When the etch reaction AlF3(s) + 2 HI(g) → AlFI2(g) + 2 HF(g) of AlF3 (bulk) (space group R-3c) is calculated with HSE06-D3(BJ)//r2SCAN+rVV10 (remark: only r2SCAN+rVV10 has a lab check's verdict), the overall reaction energy per atom removed is 3.54 eV.
We ran RPBE ΔSCF on r2SCAN+rVV10 geometries on a surface Ru atom (bonded to O and 9 Ru, and to Ru of the adsorbate; 1.1 Å below the adsorbate-free surface's top heavy atom) beside the adsorbed product of the step RuCp2 → Ru(C5H5)* + C5H5* on (2×2)-O/Ru(0001) (0.25 ML, hcp hollow) (adsorption density 0.99 nm⁻²) (remark: its lab check passed, but had no case like this; the product may have lower forms) and found that its core-level Ru 3d5/2 binding energy (from the Fermi level, calibrated to one measured line) is 280.09 eV and its core-level Ru 3d5/2 binding-energy shift (relative to the substrate's own line) is 0.10 eV.
When a single Cu adatom on a pseudomorphic Co overlayer two atomic layers thick on Cu(111) is calculated with transition-state theory on RPBE with PBEsol's prefactor (remark: not checked against measurements; the added element's arrangement is assumed; only a scale, as the barrier is under 3 kT), the rate per path of hopping in the easiest direction (25 °C) is 1e+11 s⁻¹, the rate per path of hopping in the easiest direction (100 °C) is 1.9e+11 s⁻¹, the rate per path of hopping in the easiest direction (250 °C) is 3.7e+11 s⁻¹ and the rate per path of hopping in the easiest direction (400 °C) is 5.4e+11 s⁻¹.
When monoclinic (P21/c) HfO2 with La on 12.5% of the cation sites and compensating vacancies on 3.12% of the O sites, with the dopants clustered on neighbouring sites (no external stress, supercell composition Hf28La4O62) is calculated with r2SCAN+rVV10 (remark: not checked against measurements), the mean optical permittivity is 4.53.
When GeCl4(ads) on clean W(110) (coverage 0.88 per nm², reacted: split into GeCl (on W) and 3 × Cl (on W), 3 Ge-Cl bonds opened) is calculated with r2SCAN+rVV10, the shortest bond from adsorbate Ge to surface W is 2.48 Å and the shortest bond from adsorbate Cl to surface W is 2.44 Å.
When hexagonal Zr6CuBi2 (space group P-62m, hexagonal) (crystal structure from r2SCAN) is calculated with PBEsol + Boltzmann transport with a constant mean free path (remark: not checked against measurements), the transverse orbital magnetoresistance Δρ/ρ (averaged over three axes, with field times mean free path at 100 T nm) is 0.87 %, the transverse orbital magnetoresistance Δρ/ρ (averaged over three axes, with field times mean free path at 1000 T nm) is 30 %, the longitudinal orbital magnetoresistance Δρ/ρ (averaged over three axes, with field times mean free path at 100 T nm) is 0.44 % and the longitudinal orbital magnetoresistance Δρ/ρ (averaged over three axes, with field times mean free path at 1000 T nm) is 15 %.
When a Hf atom (bonded to 6 O at 1.97 to 2.33 Å and 1 N at 2.54 Å; 2.5 Å into the amorphous HfO2 from the electrode's outer plane) in a stack of TiN(001)/amorphous HfO2/TiN(001) with an excess of 5.2 O atoms nm⁻² is calculated with r2SCAN meta-GGA (remark: one small model of the interface; the stack has a lower, rebuilt form), the Bader charge of Hf (ground state) is 2.65 e and the gain of electrons on the atom with a core hole (in the bands within about 1 eV of the Fermi level) is 0.08.
We ran ωB97M-V//ωB97X-D3(BJ) on the gas-phase dissociation BHMeCl⁻ → BHMe⁻ + Cl (remark: not checked against measurements; the ion is at best metastable) and found that its dissociation energy at 0 K is 5.06 eV.